Simulation summary

formula & space group & functional & wavenumber of the lowest-lying optical phonon at the Brillouin zone centre (negative if imaginary) [cm-1] \\
\hline
CdSnZn2O4 & P2/m & MACE-MPA-0 (machine-learned potential) & -99.80 \\
FeCo₄Ni & P6/mmm & PET-OMat-S (machine-learned potential) & -47.50 \\
Cs₅CoSeO₂ & P4/mmm & MACE-MPA-0 (machine-learned potential) & 14.90 \\
SrPdPb₃ & I4mm & HSE12 & 36.83 \\